InGaZnO4 quenched into the amorphous state at 270 K ps⁻¹, O atom (bonded to 1 In, 1 Ga and 2 Zn; 3.66 Å from the defect) at interstitial H (charge -1; as a hydroxyl; nearest metals In at 2.4 Å, In at 2.6 Å, Zn at 2.6 Å, Zn at 2.8 Å and Ga at 2.9 Å)
functional: r²SCAN
remark: not checked against measurements; a learned potential made the glass; it may ionize in a larger cell; metals trap two of the electrons, and in HSE06 such forms are almost never as stable as charge +1; includes a lasting rearrangement of the glass; without the cell's charged background, about 0.2 eV higher per unit of positive charge; with the core hole its sign may differ
O 1s binding energy shift in the initial-state approximation, relative to the O mean in the pristine film: 0.09 eV
initial-state contribution to the O 1s binding energy shift, referenced to the same atom with no defect present: -0.01 eV

amorphous Ga-Zn-O with Ga:Zn = 1:5, O atom (bonded to 1 Ga and 2 Zn; 3.01 Å from the defect) at an O vacancy holding one H (charge +1; as H on metal; the missing O was bonded to 1 Ga and 3 Zn; nearest metals Zn at 1.7 Å, Zn at 2.1 Å, Zn at 2.2 Å, Ga at 3.0 Å and Zn at 3.4 Å)
functional: r²SCAN
remark: not checked against measurements; a learned potential made the glass; without the cell's charged background, about 0.2 eV higher per unit of positive charge; with the core hole its sign may differ
O 1s binding energy shift in the initial-state approximation, relative to the O mean in the pristine film: -0.12 eV
initial-state contribution to the O 1s binding energy shift, referenced to the same atom with no defect present: 0.17 eV

amorphous In-Ga-O with In:Ga = 2:1, O atom (neighbours In at 2.00 Å (which has 5 O), In at 2.09 Å (5 O), In at 2.13 Å (6 O)), defect-free, quenched sample 7
functional: r²SCAN
remark: not checked against measurements; a learned potential made the glass
O 1s binding energy shift in the initial-state approximation, relative to the O mean in the pristine film: -0.58 eV

amorphous In-Ga-O with In:Ga = 1:5, O atom (bonded to 1 In and 2 Ga; 3.87 Å from the defect) at an O vacancy holding one H (charge -1; as H on metal; the missing O was bonded to 1 In and 2 Ga; nearest metals Ga at 1.7 Å, In at 1.8 Å, Ga at 2.2 Å, Ga at 3.2 Å and Ga at 3.3 Å)
functional: r²SCAN
remark: not checked against measurements; a learned potential made the glass; metals trap two of the electrons, and in HSE06 such forms are almost never as stable as charge +1; without the cell's charged background, about 0.2 eV higher per unit of positive charge; with the core hole its sign may differ
O 1s binding energy shift in the initial-state approximation, relative to the O mean in the pristine film: -0.56 eV
initial-state contribution to the O 1s binding energy shift, referenced to the same atom with no defect present: -0.28 eV

amorphous In-Ga-O with In:Ga = 1:2, O atom (bonded to 3 Ga; to 1 In and 2 Ga without the defect; 3.17 Å from the defect) at an O vacancy (charge 0; the missing O was bonded to 3 Ga; nearest metals Ga at 1.4 Å, Ga at 1.6 Å, Ga at 2.3 Å, In at 3.2 Å and In at 3.7 Å)
functional: r²SCAN
remark: not checked against measurements; a learned potential made the glass; includes a lasting rearrangement of the glass; with the core hole its sign may differ
O 1s binding energy shift in the initial-state approximation, relative to the O mean in the pristine film: 0.06 eV
initial-state contribution to the O 1s binding energy shift, referenced to the same atom with no defect present: 0.05 eV

amorphous In-Zn oxide (In:Zn = 2:1), O atom (bonded to 3 In; 2.95 Å from the defect) at an O vacancy with one H 3.3 Å away (charge -1; as H on metal; the missing O was bonded to 3 In and 1 Zn; the metals nearest to the vacant site are In at 1.8 Å, In at 1.9 Å, In at 2.0 Å, In at 3.4 Å and In at 3.5 Å)
functional: r²SCAN
remark: not checked against measurements; a learned potential made the glass; metals trap two of the electrons, and in HSE06 such forms are almost never as stable as charge +1; without the cell's charged background, about 0.2 eV higher per unit of positive charge; with the core hole its sign may differ
O 1s binding energy shift in the initial-state approximation, relative to the O mean in the pristine film: -0.40 eV
initial-state contribution to the O 1s binding energy shift, referenced to the same atom with no defect present: 0.33 eV

amorphous In-Ga-Zn oxide (In:Ga:Zn = 3:1:2), O atom (bonded to 2 In and 1 Ga; 3.99 Å from the defect) at interstitial H (charge -1; as a hydroxyl; nearest metals Ga at 2.3 Å, Zn at 2.6 Å, In at 2.7 Å, Ga at 2.8 Å and In at 2.8 Å)
functional: r²SCAN
remark: not checked against measurements; a learned potential made the glass; it may ionize in a larger cell; metals trap two of the electrons, and in HSE06 such forms are almost never as stable as charge +1; without the cell's charged background, about 0.2 eV higher per unit of positive charge; with the core hole its sign may differ
O 1s binding energy shift in the initial-state approximation, relative to the O mean in the pristine film: -0.17 eV
initial-state contribution to the O 1s binding energy shift, referenced to the same atom with no defect present: -0.14 eV

amorphous In-Zn oxide (In:Zn = 5:1), O atom (neighbours In at 2.06 Å (which has 5 O), Zn at 2.10 Å (4 O), Zn at 2.15 Å (5 O), In at 2.29 Å (5 O); 2.8 Å from the defect) at an O vacancy (charge +2; the missing O was bonded to 2 In and 1 Zn; nearest metals Zn at 2.3 Å, In at 2.5 Å, In at 2.9 Å, Zn at 3.2 Å and In at 3.2 Å)
functional: r²SCAN
remark: not checked against measurements; a learned potential made the glass; without the cell's charged background, about 0.2 eV higher per unit of positive charge; with the core hole its sign may differ
O 1s binding energy shift in the initial-state approximation, relative to the O mean in the pristine film: 0.36 eV
initial-state contribution to the O 1s binding energy shift, referenced to the same atom with no defect present: 0.68 eV

In-Ga-Zn oxide (amorphous, 1:4:1 metal atomic ratio), O atom (bonded to 3 Ga; 3.38 Å from the defect) at an O vacancy holding one H (charge -1; as H on metal; the missing O was bonded to 1 In and 2 Ga; nearest metals In at 1.8 Å, Ga at 1.8 Å, Ga at 2.4 Å, Ga at 3.2 Å and Ga at 3.3 Å)
functional: r²SCAN
remark: not checked against measurements; a learned potential made the glass; metals trap two of the electrons, and in HSE06 such forms are almost never as stable as charge +1; without the cell's charged background, about 0.2 eV higher per unit of positive charge; with the core hole its sign may differ
O 1s binding energy shift in the initial-state approximation, relative to the O mean in the pristine film: -0.38 eV
initial-state contribution to the O 1s binding energy shift, referenced to the same atom with no defect present: 0.03 eV

amorphous In-Zn-O with In:Zn = 1:5, O atom (bonded to 1 In and 3 Zn; to 1 In and 4 Zn without the defect; 3.26 Å from the defect) at interstitial H (charge -1; as a hydroxyl; nearest metals Zn at 2.3 Å, Zn at 2.3 Å, Zn at 2.6 Å, In at 2.6 Å and In at 2.6 Å)
functional: r²SCAN
remark: not checked against measurements; a learned potential made the glass; metals trap two of the electrons, and in HSE06 such forms are almost never as stable as charge +1; without the cell's charged background, about 0.2 eV higher per unit of positive charge; with the core hole its sign may differ
O 1s binding energy shift in the initial-state approximation, relative to the O mean in the pristine film: -0.44 eV
initial-state contribution to the O 1s binding energy shift, referenced to the same atom with no defect present: -0.45 eV

In-Ga-Zn oxide (amorphous, 4:1:1 metal atomic ratio), O atom (bonded to 3 In; 2.78 Å from the defect) at interstitial H (charge -1; as a hydroxyl; nearest metals In at 2.6 Å, In at 2.6 Å, In at 2.7 Å, Ga at 3.1 Å and In at 3.1 Å)
functional: r²SCAN
remark: not checked against measurements; a learned potential made the glass; metals trap two of the electrons, and in HSE06 such forms are almost never as stable as charge +1; includes a lasting rearrangement of the glass; without the cell's charged background, about 0.2 eV higher per unit of positive charge; with the core hole its sign may differ
O 1s binding energy shift in the initial-state approximation, relative to the O mean in the pristine film: -0.32 eV
initial-state contribution to the O 1s binding energy shift, referenced to the same atom with no defect present: -0.06 eV

amorphous Ga-Zn-O with Ga:Zn = 1:1, O atom (neighbours Ga at 1.79 Å (which has 4 O), Ga at 1.84 Å (4 O), Zn at 2.00 Å (5 O); 3.18 Å from the defect) at an O vacancy holding one H (charge +1; as H on metal; the missing O was bonded to 2 Ga and 1 Zn; nearest metals Ga at 1.8 Å, Zn at 2.1 Å, Ga at 2.8 Å, Zn at 2.9 Å and Ga at 3.2 Å)
functional: r²SCAN
remark: not checked against measurements; a learned potential made the glass; without the cell's charged background, about 0.2 eV higher per unit of positive charge; with the core hole its sign may differ
O 1s binding energy shift in the initial-state approximation, relative to the O mean in the pristine film: 0.43 eV
initial-state contribution to the O 1s binding energy shift, referenced to the same atom with no defect present: 0.27 eV

In-Ga-Zn oxide (amorphous, 2:1:3 metal atomic ratio), O atom (bonded to 1 In, 1 Ga and 1 Zn; 3.81 Å from the defect) at an O vacancy (charge 0; the missing O was bonded to 3 In and 1 Zn; nearest metals Zn at 1.9 Å, In at 1.9 Å, In at 2.1 Å, In at 2.3 Å and Ga at 3.3 Å)
functional: r²SCAN
remark: not checked against measurements; a learned potential made the glass; with the core hole its sign may differ
O 1s binding energy shift in the initial-state approximation, relative to the O mean in the pristine film: -0.13 eV
initial-state contribution to the O 1s binding energy shift, referenced to the same atom with no defect present: -0.08 eV

amorphous Ga-Zn oxide (Ga:Zn = 1:2), O atom (bonded to 2 Ga and 1 Zn; 3.45 Å from the defect) at interstitial H (charge +1; as a hydroxyl; nearest metals Zn at 2.5 Å, Ga at 2.5 Å, Zn at 2.6 Å, Zn at 2.9 Å and Zn at 3.1 Å)
functional: r²SCAN
remark: not checked against measurements; a learned potential made the glass; without the cell's charged background, about 0.2 eV higher per unit of positive charge; with the core hole its sign may differ
O 1s binding energy shift in the initial-state approximation, relative to the O mean in the pristine film: 0.37 eV
initial-state contribution to the O 1s binding energy shift, referenced to the same atom with no defect present: 0.18 eV

In-Ga-Zn oxide (amorphous, 2:3:1 metal atomic ratio), O atom (bonded to 3 In and 1 Zn; 2.68 Å from the defect) at interstitial H (charge -1; as H on metal; nearest metals In at 1.8 Å, Ga at 1.9 Å, In at 2.5 Å, Zn at 2.6 Å and In at 3.2 Å)
functional: r²SCAN
remark: not checked against measurements; a learned potential made the glass; usually not the lowest form at this charge; without the cell's charged background, about 0.2 eV higher per unit of positive charge; with the core hole its sign may differ
O 1s binding energy shift in the initial-state approximation, relative to the O mean in the pristine film: 0.26 eV
initial-state contribution to the O 1s binding energy shift, referenced to the same atom with no defect present: -0.24 eV

In-Ga-Zn oxide (amorphous, 10:1:1 metal atomic ratio), O atom (neighbours Ga at 1.88 Å (which has 5 O), Zn at 1.93 Å (4 O), In at 2.13 Å (5 O); 1.88 Å from the defect) at an O vacancy (charge +2; the missing O was bonded to 2 In and 1 Zn; nearest metals Zn at 2.2 Å, In at 2.3 Å, In at 2.9 Å, Ga at 3.0 Å and In at 3.6 Å)
functional: r²SCAN
remark: not checked against measurements; a learned potential made the glass; without the cell's charged background, about 0.2 eV higher per unit of positive charge; with the core hole its sign may differ
O 1s binding energy shift in the initial-state approximation, relative to the O mean in the pristine film: 0.30 eV
initial-state contribution to the O 1s binding energy shift, referenced to the same atom with no defect present: 0.50 eV